We ran HSE06@PBE on the (0001) surface of rhombohedral yttrium oxide (Y2O3) (space group R-3c, no. 167) (5.1 Å thick layer) and found that its ionization potential is 4.56 eV.